Formula & Symmetry & Case & Functional & Remark & Result \\
\hline
Ni₅Al & - & (010)-cut slab, parent-cubic {110} orientation, thickness of about 11 Å, with replacement of the outermost nickel by platinum & r2SCAN & doubtful & WF 5.11 eV \\
BaVAs2O8 & C2/m & (100) surface, 12.3 Å film & HSE06 & - & density of states within about 0.2 eV of the Fermi energy 0.119 states/eV per atom; electron spin polarization in an energy window around EF -100 %; maximum spin magnetic moment on a single atom 0.177 μ_B \\